DFT (r2SCAN) predicts that TlMn3S5 [P-1] has a DOS at EF with SOC of 0.13 per eV per atom.

DFT (r2SCAN) gives Sn₂Ag₄La₃ [C2/m] a DOS at EF with SOC of 0.28 per eV per atom.

DFT (r2SCAN) predicts that ZnIrCoFe [F-43m] has a DOS at EF with SOC of 0.57 per eV per atom and a cohesion energy calculated with SO coupling of 4.44 eV/atom.

DFT (r2SCAN) predicts that Ga₅AuCa₂ [Cmcm] has a DOS at EF with SOC of 0.33 per eV per atom.

DFT (r2SCAN) gives Zn₂PtTi₅ [I4/mmm] a DOS at EF with SOC of 0.85 per eV per atom and a cohesion energy calculated with SO coupling of 4.30 eV/atom.

DFT (r2SCAN) gives CaIrSn2 [Cmcm] a DOS at EF with SOC of 0.37 per eV per atom.

DFT (r2SCAN) predicts that PtPd₄Mn [P2/m] has a DOS at EF with SOC of 1.09 per eV per atom.

DFT (r2SCAN) gives Ga₂AuIrCa [P4/nmm] a DOS at EF with SOC of 0.44 per eV per atom.